{"compound": "MgRhPdGe", "space_group": "F-43m", "method": "r2SCAN", "DOS(E_F) [per eV per atom]": 0.65}
{"compound": "SrLa2Si6", "space_group": "P6/mmm", "method": "r2SCAN", "DOS(E_F) [per eV per atom]": 0.60}
{"compound": "LaPtAl2Si", "space_group": "I4mm", "method": "r2SCAN", "DOS(E_F) [per eV per atom]": 0.25}
{"compound": "ScMgHfFe", "space_group": "P4mm", "method": "r2SCAN", "DOS(E_F) [per eV per atom]": 0.44}